Task: estimate the r²SCAN+U result for RuNiLaSrO₄ in No. 119.
Answer: crystal density 6.82 g/cm³, E_compound − E_competing phases 227 meV per atom and DOS at the Fermi level 0.06 per eV per atom

Q: What does GGA-PBE give for BaNdCr2O6 in P4/mmm?
A: The V/N is 11.8 Å³/atom.